Calculated properties

Calculations on substitutional Sb solute on the Al site at the (0001) growth fault (I1) in AlN (aluminum nitride) (#186) (charge state 0) with DFT (r2SCAN) yield a Bader charge of Sb (on the site nearest the fault plane) of 1.49 e, a distance from Sb to its nearest atom (on the site nearest the fault plane) of 2.087 Å, a Bader charge of Sb (far from the fault) of 1.51 e, a distance from Sb to its nearest atom (far from the fault) of 2.094 Å and a relaxation volume (far from the fault) of 12.4 Å³.
Calculations on CH2CO on the (110) surface of tungsten with optB88-vdW//rev-vdW-DF2 (remark: the same calculation in rev-vdW-DF2 missed its lab check) yield an adsorption energy (negative if bound) of -2.92 eV and a formation energy (against CH4(g), H2O(g) and H2(g)) of 0.86 eV.
With DFT (r2SCAN), we obtain for an O atom (bonded to 3 In; 2.58 Å from the defect) at interstitial H (charge -1; as H on metal; nearest metals In at 1.8 Å, In at 2.0 Å, In at 2.4 Å, In at 3.2 Å and In at 3.6 Å) in amorphous In-Ga-Zn-O (In:Ga:Zn = 4:1:1) (remark: not checked against measurements; a learned potential made the glass; the structure isn't a minimum in HSE06; usually not the lowest form at this charge; includes a lasting rearrangement of the glass; without the cell's charged background, about 0.2 eV higher per unit of positive charge; with the core hole its sign may differ) an initial-state O 1s binding-energy shift (relative to its element's mean in the defect-free film) of -0.22 eV and an initial-state O 1s binding-energy shift (relative to the same atom without the defect) of -0.28 eV.
With DFT (r2SCAN), we obtain for a missing Al atom in alpha-alumina (total spin moment of 2 μB in the +1 charge state and 3 μB in the 0 charge state, with a metastable structure in the 0 charge state) (remark: the spin is unsure; one charge would lose its carrier to a band) a mass-weighted displacement ΔQ between the charge states (+1/0) of 4.73 amu^½ Å and a largest displacement of an atom between the charge states (+1/0) of 0.90 Å.